DFT results

According to r²SCAN, BaNpO3 [Pm-3m] (remark: doubtful) has a single-crystal elastic constant C44 of 61.62 GPa, a ν_VRH of 0.287, a vL (polycrystal) of 5.215 km s⁻¹, a polycrystalline shear wave velocity of 2.852 km s⁻¹ and a θD from the mean sound velocity of 367.6 K.
At the MACE-MPA-0 (machine-learned potential) level, Mo2RuCo [P4/mmm, #123] shows a single-crystal elastic constant C44 of 120.3 GPa, a ν_VRH of 0.330, a vL (polycrystal) of 6.205 km s⁻¹, a polycrystalline shear wave velocity of 3.124 km s⁻¹ and a θD from the mean sound velocity of 433.0 K.
At the r²SCAN level, Cu2Ge [Fm-3m, #225] shows a single-crystal elastic constant C44 of 36.07 GPa, a ν_VRH of 0.399, a vL (polycrystal) of 4.415 km s⁻¹, a polycrystalline shear wave velocity of 1.811 km s⁻¹ and a θD from the mean sound velocity of 248.4 K.
According to PET-MAD-S 1.6 (machine-learned potential), MgPd5Cd2 [I4/mmm, #139] has a single-crystal elastic constant C44 of 74.57 GPa, a ν_VRH of 0.354, a vL (polycrystal) of 4.138 km s⁻¹, a polycrystalline shear wave velocity of 1.967 km s⁻¹ and a θD from the mean sound velocity of 260.8 K.
According to r²SCAN, Heusler TiRu2Ga [Fm-3m, #225] has a single-crystal elastic constant C44 of 111.5 GPa, a ν_VRH of 0.312, a vL (polycrystal) of 6.199 km s⁻¹, a polycrystalline shear wave velocity of 3.242 km s⁻¹ and a θD from the mean sound velocity of 448.4 K.
At the r²SCAN level, CuIn3As2S2 [P-4m2, #115] shows a single-crystal elastic constant C44 of 34.10 GPa, a ν_VRH of 0.319, a vL (polycrystal) of 4.352 km s⁻¹, a polycrystalline shear wave velocity of 2.242 km s⁻¹ and a θD from the mean sound velocity of 256.5 K.
According to PBEsol, Mn3Si [P63/mmc] (remark: not the ground state) has a single-crystal elastic constant C44 of 52.31 GPa, a ν_VRH of 0.354, a vL (polycrystal) of 6.188 km s⁻¹, a polycrystalline shear wave velocity of 2.945 km s⁻¹ and a θD from the mean sound velocity of 444.4 K.
According to PET-MAD-S 1.6 (machine-learned potential), Zn4S2SeTe [P3m1, #156] has a single-crystal elastic constant C44 of 25.29 GPa, a ν_VRH of 0.295, a vL (polycrystal) of 4.572 km s⁻¹, a polycrystalline shear wave velocity of 2.467 km s⁻¹ and a θD from the mean sound velocity of 290.3 K.
According to MACE-MPA-0 (machine-learned potential), Ti2InAl [P4/mmm, #123] has a single-crystal elastic constant C44 of 98.74 GPa, a ν_VRH of 0.252, a vL (polycrystal) of 5.926 km s⁻¹, a polycrystalline shear wave velocity of 3.412 km s⁻¹ and a θD from the mean sound velocity of 434.2 K.
According to PET-OMAD-S (machine-learned potential), MgHg3Se4 [R3m] has a single-crystal elastic constant C44 of 11.30 GPa, a ν_VRH of 0.377, a vL (polycrystal) of 3.076 km s⁻¹, a polycrystalline shear wave velocity of 1.369 km s⁻¹ and a θD from the mean sound velocity of 151.2 K.
According to r²SCAN, MnCo2 [Fd-3m, #227] has a single-crystal elastic constant C44 of 67.29 GPa, a maximum site-projected spin moment of 3.783 μB, a ν_VRH of 0.395, a vL (polycrystal) of 5.247 km s⁻¹, a polycrystalline shear wave velocity of 2.189 km s⁻¹ and a θD from the mean sound velocity of 320.1 K.
At the SevenNet-l3i5+D3(BJ) (machine-learned potential) level, In6GaN7 [R3, #146] shows a single-crystal elastic constant C44 of 43.83 GPa, a ν_VRH of 0.334, a Vickers hardness HV from an empirical formula of 7.698 GPa, a vL (polycrystal) of 5.520 km s⁻¹, a polycrystalline shear wave velocity of 2.756 km s⁻¹ and a θD from the mean sound velocity of 372.1 K.
According to r²SCAN+D3(BJ), joséite-B (Bi4Te2S) (lattice fixed to that of Sb4Te2S) has a single-crystal elastic constant C44 of 33.83 GPa and a ν_VRH of 0.294.
According to MACE-MPA-0 (machine-learned potential), InCuSc2O4 [P-6m2, #187] has a single-crystal elastic constant C44 of 24.29 GPa, a ν_VRH of 0.323, a vL (polycrystal) of 6.375 km s⁻¹, a polycrystalline shear wave velocity of 3.260 km s⁻¹ and a θD from the mean sound velocity of 453.0 K.
At the PET-OMat-S (machine-learned potential) level, Hf6Sn2As [P-62m, #189] shows a single-crystal elastic constant C44 of 67.18 GPa, a ν_VRH of 0.311, a vL (polycrystal) of 3.912 km s⁻¹, a polycrystalline shear wave velocity of 2.050 km s⁻¹ and a θD from the mean sound velocity of 246.2 K.
According to MACE-MPA-0 (machine-learned potential), Sc3CoAu2 [P4/mmm, #123] has a single-crystal elastic constant C44 of 42.47 GPa, a ν_VRH of 0.316, a vL (polycrystal) of 4.014 km s⁻¹, a polycrystalline shear wave velocity of 2.081 km s⁻¹ and a θD from the mean sound velocity of 263.8 K.
According to PET-MAD-S 1.6 (machine-learned potential), Sc2Ti2BiSb [I4mm, #107] has a single-crystal elastic constant C44 of 31.18 GPa, a ν_VRH of 0.297, a vL (polycrystal) of 4.211 km s⁻¹, a polycrystalline shear wave velocity of 2.264 km s⁻¹ and a θD from the mean sound velocity of 269.6 K.
According to Stillinger-Weber (force field), Hg2Zn3Se4Te [R3m, #160] has a single-crystal elastic constant C44 of 21.15 GPa, a ν_VRH of 0.325, a vL (polycrystal) of 3.820 km s⁻¹, a polycrystalline shear wave velocity of 1.944 km s⁻¹ and a θD from the mean sound velocity of 219.1 K.
At the PBEsol level, Co2WSi3 [P-4m2, #115] shows a single-crystal elastic constant C44 of 97.95 GPa, a ν_VRH of 0.286, a vL (polycrystal) of 6.697 km s⁻¹, a polycrystalline shear wave velocity of 3.664 km s⁻¹ and a θD from the mean sound velocity of 513.1 K.
According to r²SCAN, Rb5RhSeO2 [P4/mmm, #123] has a single-crystal elastic constant C44 of 8.12 GPa, a maximum site-projected spin moment of 1.399 μB, a ν_VRH of 0.298, a vL (polycrystal) of 3.198 km s⁻¹, a polycrystalline shear wave velocity of 1.715 km s⁻¹ and a θD from the mean sound velocity of 178.9 K.
According to PET-OMat-S (machine-learned potential), Ti2TaCu [I4/mmm] has a single-crystal elastic constant C44 of 91.24 GPa, a ν_VRH of 0.310, a vL (polycrystal) of 4.953 km s⁻¹, a polycrystalline shear wave velocity of 2.598 km s⁻¹ and a θD from the mean sound velocity of 342.1 K.
At the PBEsol level, BeFe2Si [P4/mmm, #123] (remark: doubtful: differences from other cells or methods may come from unequal k-meshes, smearings or other settings) shows a single-crystal elastic constant C44 of 158.7 GPa.
According to LDA, LiZrRhSn [F-43m, #216] has a single-crystal elastic constant C44 of 98.60 GPa, a ν_VRH of 0.282, a vL (polycrystal) of 5.443 km s⁻¹, a polycrystalline shear wave velocity of 2.998 km s⁻¹ and a θD from the mean sound velocity of 395.2 K.
According to MACE-MPA-0+D3(BJ) (machine-learned potential), As2Se3 [P-3m1, #164] has a single-crystal elastic constant C44 of 21.14 GPa and a ν_VRH of 0.300. When As2Se3 (amorphous) is measured, the Poisson's ratio is 0.29.
At the PET-OMat-S (machine-learned potential) level, Rh5Ni [P4/mmm] shows a single-crystal elastic constant C44 of 163.6 GPa, a ν_VRH of 0.269, a vL (polycrystal) of 5.882 km s⁻¹, a polycrystalline shear wave velocity of 3.307 km s⁻¹ and a θD from the mean sound velocity of 459.8 K.
At the MACE-MPA-0 (machine-learned potential) level, Li2KAsI6 [R-3, #148] shows a single-crystal elastic constant C44 of 3.48 GPa, a ν_VRH of 0.250, a vL (polycrystal) of 2.053 km s⁻¹, a polycrystalline shear wave velocity of 1.185 km s⁻¹ and a θD from the mean sound velocity of 114.9 K.
At the PET-OMat-S (machine-learned potential) level, FeCoIn [P3m1] shows a single-crystal elastic constant C44 of 41.17 GPa, a ν_VRH of 0.343, a vL (polycrystal) of 4.471 km s⁻¹, a polycrystalline shear wave velocity of 2.187 km s⁻¹ and a θD from the mean sound velocity of 302.5 K.
According to PBEsol, Fe9Co2Pt [P4/mmm, #123] has a single-crystal elastic constant C44 of 138.7 GPa, a ν_VRH of 0.304, a vL (polycrystal) of 5.905 km s⁻¹, a polycrystalline shear wave velocity of 3.132 km s⁻¹ and a θD from the mean sound velocity of 461.3 K.
At the MACE-MPA-0 (machine-learned potential) level, NaLi2YP2 [P-3m1, #164] (lattice fixed to that of NaLi2AcP2) shows a single-crystal elastic constant C44 of 29.44 GPa, a ν_VRH of 0.062, a vL (polycrystal) of 4.697 km s⁻¹, a polycrystalline shear wave velocity of 3.209 km s⁻¹ and a θD from the mean sound velocity of 380.1 K.
According to PET-OMat-S (machine-learned potential), CoNi2In3 [P-3m1] has a single-crystal elastic constant C44 of 29.70 GPa, a ν_VRH of 0.359, a vL (polycrystal) of 4.152 km s⁻¹, a polycrystalline shear wave velocity of 1.946 km s⁻¹ and a θD from the mean sound velocity of 261.4 K.
At the PET-OMat-S (machine-learned potential) level, Hg4MnSe4Te [I-4, #82] shows a single-crystal elastic constant C44 of 19.56 GPa, a ν_VRH of 0.356, a vL (polycrystal) of 2.880 km s⁻¹, a polycrystalline shear wave velocity of 1.361 km s⁻¹ and a θD from the mean sound velocity of 145.7 K.
At the MACE-MPA-0 (machine-learned potential) level, Zr6PtAl2 [P-62m, #189] shows a single-crystal elastic constant C44 of 56.81 GPa, a ν_VRH of 0.333, a vL (polycrystal) of 4.926 km s⁻¹, a polycrystalline shear wave velocity of 2.463 km s⁻¹ and a θD from the mean sound velocity of 299.4 K.